Ca3AlN in Pm-3m (spin-orbit: if heavy) was studied in DFT-r2SCAN, where its phonon-limited resistivity at 300 K along the best direction in r2SCAN, with any correction for spin-orbit coupling equals 27.90 μΩ cm, its ratio of the highest to the lowest resistivity by direction in r2SCAN, with any correction for spin-orbit coupling equals 1.00, its phonon-limited resistivity at 77 K by Ziman's formula equals 3.76 μΩ cm, its rise of the phonon-limited resistivity with temperature at 300 K in r2SCAN, with any correction for spin-orbit coupling equals 0.373 % per K, its Drude lifetime of the electrons at 300 K in r2SCAN, with any correction for spin-orbit coupling equals 12.6 fs and its plasma energy in r2SCAN, with any correction for spin-orbit coupling equals 3.73 eV.